First-principles data

At the PBEsol on HSE06 geometries level, Nb on Zr's site next to a vacancy of O in monoclinic ZrO2 [P21/c] (charge +2, spin 1/2, on the O site with 3 Zr at a mean 2.09 Å, about C1 symmetry) shows a total spin population on the Nb atoms of 0.58 electrons, a total spin population on the O atoms of 0.27 electrons and a total spin population on the Zr atoms of 0.15 electrons.